Formula  Space group  Case  Theory  Computed minimum direct band gap [eV]
InGaAl2O6  Cm  -1.5% biaxial strain in the (010) plane  DFT (PBEsol)  2.869